Calculated properties

Q: What does PBE0-D3(BJ) give for gaseous SiCl(OMe)3?
A: The Si-Cl bond length (central atom to ligand) is 2.063 Å, the Si-O bond length (central atom to ligand) is 1.613 Å, the IAO partial charge of the central Si atom is 1.68 e and the central-atom Si charge from Bader charge analysis is 3.21 e.

Task: estimate the PBE0-D3(BJ) result for gaseous SiCl.
Answer: Si-Cl bond length (central atom to ligand) 2.068 Å, IAO partial charge of the central Si atom 0.26 e and central-atom Si charge from Bader charge analysis 0.76 e

Task: estimate the B3LYP-D4/C-PCM result for the second transition state in the aqueous cleavage of the Si-Cl bond of Si(OSiH3)2(OH)-Cl (a cluster model of SiO2 with leftover Cl) by water (3 further explicit waters, in pure water, associative path; at this point: Si-Cl breaks and 2 H transfers).
Answer: distance between the central Si and the leaving Cl 2.549 Å and imaginary frequency magnitude 94 1/cm

Q: What does ωB97X-D3(BJ) give for the gas-phase reaction SiCl4 + H2O → SiCl3OH + HCl?
A: The bond length r(Si–Cl) (reactant 1, reacting bond) is 2.02 Å, the Mayer bond order of the first reactant's reacting silicon–chlorine bond is 1.25, the q(Si) (Hirshfeld, reactant 1) is 0.34 e, the length of the hydrogen–oxygen bond that reacts in the second reactant is 0.96 Å and the MBO(H–O) for the reacting bond in the second reactant is 1.00.

Task: estimate the ωB97X-D3(BJ) result for the transition state of the gas-phase insertion SiCl(CH3)3 + SiH2 → CH3Si(CH3)2SiH2Cl (singlet path).
Answer: distance between the Si and Cl atoms of the bond being broken 2.33 Å, order of the breaking silicon-chlorine bond from Mayer analysis 0.62, silicon–silicon separation in the developing bond 2.65 Å, forming Si···Si Mayer bond order 0.51, forming Si–Cl bond length 2.29 Å and Mayer bond order of the incipient Si···Cl bond 0.66

Task: estimate the ωB97X-D3(BJ) result for the gas-phase protonolysis TS for SiCl4 + CH3OH → SiCl3OCH3 + HCl (singlet path).
Answer: distance between the Si and Cl atoms of the bond being broken 2.57 Å, order of the breaking silicon-chlorine bond from Mayer analysis 0.53, distance between the H and O atoms of the bond being broken 1.09 Å, order of the breaking hydrogen-oxygen bond from Mayer analysis 0.59, forming Si–O bond length 1.75 Å and Mayer bond order of the incipient Si···O bond 0.87

Q: What does ωB97X-D3(BJ) give for gaseous SiCl2(AsH3) (name: (arsine)dichlorosilicon)?
A: The center-to-ligand Si-Cl separation is 2.134 Å, the distance between the silicon and arsenic atoms is 2.560 Å, the angle between the Si–As and Si–Cl bonds is 86 deg and the Cl-Si-Cl bond angle is 100 deg.

Task: estimate the ωB97X-D3(BJ) result for the activated complex through which SiH2Cl2 and Al(CH3)3 exchange ligands in the gas phase to form SiH2ClCH3 and Al(CH3)2Cl (singlet path).
Answer: distance between the Si and Cl atoms of the bond being broken 2.33 Å, order of the breaking silicon-chlorine bond from Mayer analysis 0.64, distance between the Al and C atoms of the bond being broken 2.14 Å, order of the breaking aluminum-carbon bond from Mayer analysis 0.49, forming Si–C bond length 2.12 Å and Mayer bond order of the incipient Si···C bond 0.70

Task: estimate the ωB97X-D3(BJ) result for the transition state for SiCl(CH3)3 + Si(NH2)(OSiH3)3 → Si(CH3)3(NH2) + SiCl(OSiH3)3 in the gas phase (singlet path, step 1 of 2; second reactant: a molecular model of an amino group on oxide; surface modeled: silicon oxynitride).
Answer: d(Si–Cl) for the bond formed by the reaction 3.14 Å and MBO(Si–Cl) for the bond formed during the reaction 0.12

Task: estimate the PBE0-D3(BJ) result for gaseous SiCl3(OSiH3).
Answer: Si-Cl bond length (central atom to ligand) 2.029 Å, Si-O bond length (central atom to ligand) 1.598 Å, IAO partial charge of the central Si atom 1.33 e and central-atom Si charge from Bader charge analysis 3.07 e

Q: What does ωB97X-D3(BJ) give for the transition state of the gas-phase oxidative addition Ru(dmbd)(CO)2 + SiH2Cl2 → Ru(SiH2Cl)(dmbd)Cl(CO)2 (singlet path; dmbd: 2,3-dimethylbutadiene)?
A: The distance between the Si and Cl atoms of the bond being broken is 2.15 Å, the order of the breaking silicon-chlorine bond from Mayer analysis is 0.89, the forming Ru–Si bond length is 2.79 Å, the Mayer bond order of the incipient Ru···Si bond is 0.29, the forming Ru–Cl bond length is 2.49 Å and the Mayer bond order of the incipient Ru···Cl bond is 0.43.

Task: estimate the ωB97X-D3(BJ) result for the gas-phase protonolysis TS for SiHCl3 + HI → SiHCl2I + HCl (singlet path).
Answer: distance between the Si and Cl atoms of the bond being broken 2.34 Å, order of the breaking silicon-chlorine bond from Mayer analysis 0.66, distance between the H and I atoms of the bond being broken 2.08 Å, order of the breaking hydrogen-iodine bond from Mayer analysis 0.30, forming Si–I bond length 2.74 Å and Mayer bond order of the incipient Si···I bond 0.72